{"formula": "ScPtGa", "sg": "Pnma, No. 62", "xc": "RPBE + Boltzmann transport", "remark": "the same calculation in r2SCAN missed its lab check", "electron mean free path at 295 K, as ρλ over the phonon-limited resistivity (along a) [nm]": 4.30, "electron mean free path at 295 K, as ρλ over the phonon-limited resistivity (along b) [nm]": 4.68, "electron mean free path at 295 K, as ρλ over the phonon-limited resistivity (along c) [nm]": 5.13, "current-weighted electron mean free path at 295 K (along a) [nm]": 4.86, "current-weighted electron mean free path at 295 K (along b) [nm]": 5.11, "current-weighted electron mean free path at 295 K (along c) [nm]": 5.85}